Calculated properties

## P6322 SrTa4O11(10-12) on R-3 CaSnO3(01-12)
r2SCAN+rVV10 with HSE06 band edges results
valence-band edge of SrTa4O11 above that of CaSnO3: 0.289 eV
conduction-band edge of SrTa4O11 above that of CaSnO3: 0.398 eV